SrFe₂O₄ (space group Pca2₁) was studied in r2SCAN, where its computed electronic band gap equals 2.39 eV. PrOs₂Si₂ (space group I4/mmm) was studied in r²SCAN, with independent particles, where its Im(ñ) of the film at 193 nm equals 2.11, its film refractive index at 193 nm equals 2.33 and its thickness for OD 3 at 193 nm equals 49 nm. Within r²SCAN+rVV10, RbKPdP₂ (space group Cmcm) is found to have a magnetic moment per atom of 0.00 μB/atom. KInS₂ (space group R3̄m) was studied in r²SCAN+rVV10, where its magnetic moment per atom equals 0.00 μB/atom. Within r2SCAN, KMgPO₄ (space group Pna2₁) is found to have a magnetic moment per atom of 0.00 μB/atom. Within r²SCAN+rVV10, Cd2GaAsS2 (space group Cmc21) is found to have a volume of 24.1 Å³ per atom. Within HSE06, ZnGaSbTe (space group R3m) is found to have a computed electronic band gap of 1.31 eV. Rh₂WO₆ (space group P321) was studied in Meep, on r²SCAN+U with the gap of HSE06, where its ER of the wire-grid polarizer (WGP) at 365 nm equals 22.4 dB and its WGP transmission T (λ = 365 nm) equals 69 %. ScHO (space group R3̄m) was studied in HSE06, where its ΔH_f equals -2.29 eV per atom. Within r²SCANh, CdGaPS (space group R3m) is found to have a ΔH_f of -0.66 eV per atom. CuPd₃O₄ (space group Cmmm) was studied in r²SCAN+U, where its ΔH_f equals -0.71 eV per atom. The (10-10) surface of BaSrV2O6 (space group P63/mmc) was studied in r2SCAN, where its WF equals 2.48 eV. Within HSE06, LiLuMo₂O₈ (space group I4̄) is found to have a volume of 11.9 Å³ per atom. BeSiS₃ (space group C222₁) was studied in rev-vdW-DF2, where its volume equals 17.9 Å³ per atom. Within r2SCAN, UMgAsN (space group P4/nmm) (remark: the magnetic order is undecided) is found to have a largest site-resolved magnetic moment of 1.65 μB and a μ_0M of 0.31 T. Within HSE06, Zn₃Ru₈Te₁₉ (space group Cmc2₁) is found to have a computed electronic band gap of 1.07 eV.